DFT results

At the r2SCAN+rVV10 with HSE06 band edges level, P63/mmc TaS2(0001) on F-43m SiGe(110) (remark: this method failed a lab check: a barrier's change between two metals on one substrate) shows an electron injection barrier of 0.15 eV and a hole injection barrier of 0.86 eV.

According to r2SCAN with HSE06 band edges, In2AsP(001) with a RhIn overlayer (remark: this method failed its lab check) has an electron injection barrier of -0.12 eV and a hole injection barrier of 0.87 eV.

According to r2SCAN+rVV10 with HSE06 band edges, the diplatinum silicide (101)/germanium(111) interface (remark: this method failed a lab check: a barrier's change between two metals on one substrate) has an electron injection barrier of 0.87 eV and a hole injection barrier of -0.20 eV.

At the r2SCAN with HSE06 band edges level, gallium arsenide (100) with a HfSn overlayer (remark: this method failed its lab check) shows an electron injection barrier of 0.45 eV and a hole injection barrier of 0.78 eV.

At the r2SCAN with hybrid band edges level, the a-Be0.6Y0.4O1.2/gallium nitride heterojunction (remark: a learned potential made the glass; this method failed a lab check: barrier for electrons) shows a CBO (barrier for electrons) of 2.047 eV.

At the r2SCAN+rVV10 with HSE06 band edges level, the titanium(10-10)/rubidium pentasulfide (001) interface (remark: this method failed a lab check: a barrier's change between two metals on one substrate) shows an electron injection barrier of 1.19 eV and a hole injection barrier of 1.57 eV.

At the r2SCAN+rVV10 with HSE06 band edges level, the tetragonal molybdenum dioxide (101)/ScPtSb(110) interface (remark: this method failed a lab check: a barrier's change between two metals on one substrate) shows an electron injection barrier of 0.94 eV and a hole injection barrier of -0.16 eV.

According to r2SCAN+rVV10 with HSE06 band edges, the cubic niobium nitride (100)/Ba3As2O8(01-12) interface (remark: this method failed a lab check: a barrier's change between two metals on one substrate) has an electron injection barrier of 0.95 eV and a hole injection barrier of 5.32 eV.

According to r2SCAN+rVV10 with HSE06 band edges, the terbium(0001)/KLaO2(0001) interface (remark: this method failed a lab check: a barrier's change between two metals on one substrate; 4f levels left out) has an electron injection barrier of 4.39 eV and a hole injection barrier of 0.74 eV.

At the r2SCAN+rVV10 with HSE06 band edges level, monolayer platinum diselenide on a molybdenum disilicide (110) electrode (remark: this method failed a lab check: a barrier's change between two contacts, against spectra) shows an electron injection barrier of 0.834 eV and a hole injection barrier of 0.908 eV.

According to r2SCAN+rVV10 with HSE06 band edges, the α-W(110)/lutetium pyrosilicate (110) interface (remark: this method failed a lab check: a barrier's change between two metals on one substrate) has an electron injection barrier of 1.87 eV and a hole injection barrier of 4.86 eV.

According to r2SCAN with hybrid band edges, amorphous Al0.9Mg0.1O1.45 on GaN (remark: a learned potential made the glass; this method failed a lab check: barrier for electrons) has a CBO (barrier for electrons) of 2.352 eV.

According to r2SCAN with HSE06 band edges, silicon(111) with a dinickel silicide overlayer, with W segregated at the interface (remark: this method failed its lab check) has an electron injection barrier of 0.23 eV and a hole injection barrier of 0.89 eV.

According to r2SCAN+rVV10 with HSE06 band edges, the niobium phosphide (103)/beryllium selenide (110) interface (remark: this method failed a lab check: a barrier's change between two metals on one substrate) has an electron injection barrier of 1.71 eV and a hole injection barrier of 1.62 eV.

At the r2SCAN+rVV10 with HSE06 band edges level, the titanium aluminide (110)/ruthenium diantimonide (010) interface (remark: this method failed a lab check: a barrier's change between two metals on one substrate) shows an electron injection barrier of -0.13 eV and a hole injection barrier of 0.65 eV.

According to r2SCAN with HSE06 band edges, AlGaN2(10-10) with an ytterbium overlayer (remark: this method failed its lab check) has an electron injection barrier of 2.26 eV and a hole injection barrier of 1.92 eV.

According to r2SCAN+rVV10 with HSE06 band edges, the Sb2Te(0001)/Ag5SbS4(110) interface (remark: this method failed a lab check: a barrier's change between two metals on one substrate) has an electron injection barrier of -0.04 eV and a hole injection barrier of 1.52 eV.

At the r2SCAN with HSE06 band edges level, aluminum nitride (0001) with a Zr2Pd overlayer (remark: this method failed its lab check) shows an electron injection barrier of 2.91 eV and a hole injection barrier of 2.70 eV.

At the r2SCAN with HSE06 band edges level, gallium nitride (000-1) with a Ca5Sb3 overlayer (remark: this method failed its lab check) shows an electron injection barrier of 0.45 eV and a hole injection barrier of 2.70 eV.

According to r2SCAN+rVV10 with HSE06 band edges, the nickel antimonide (10-10)/dicalcium silicate (010) interface (remark: this method failed a lab check: a barrier's change between two metals on one substrate) has an electron injection barrier of 2.75 eV and a hole injection barrier of 3.18 eV.

According to r2SCAN+rVV10 with HSE06 band edges, the platinum ditelluride (0001)/actinium bromide (10-10) interface (remark: this method failed a lab check: a barrier's change between two metals on one substrate) has an electron injection barrier of 1.67 eV and a hole injection barrier of 3.26 eV.

According to r2SCAN+rVV10 with HSE06 band edges, the hexagonal niobium nitride (10-10)/KSmS2(10-14) interface (remark: this method failed a lab check: a barrier's change between two metals on one substrate; 4f levels left out) has an electron injection barrier of 1.69 eV and a hole injection barrier of 1.40 eV.

At the r2SCAN with HSE06 band edges level, 6H-SiC(000-1) with a VRh3 overlayer (remark: this method failed its lab check) shows an electron injection barrier of 1.86 eV and a hole injection barrier of 1.05 eV.

According to r2SCAN+rVV10 with HSE06 band edges, the LuRh2(110)/aluminum antimonide (110) interface (remark: this method failed a lab check: a barrier's change between two metals on one substrate) has an electron injection barrier of 0.97 eV and a hole injection barrier of 0.59 eV.